Q: What does r2SCAN give for tetragonal Mn5Co3Sb4 (#111)?
A: The volume is 17.3 Å^3/atom.

Task: estimate the r2SCAN+rVV10 result for NaZn13-type BaCu13.
Answer: volume 13.7 Å^3/atom

Task: estimate the HSEsol result for RbCdP (I41md).
Answer: formation energy from the elements -0.24 eV/atom

Task: estimate the r2SCAN+rVV10 result for cubic Rb2GeF6 (Fm-3m).
Answer: magnetic moment 0.00 Bohr magnetons per atom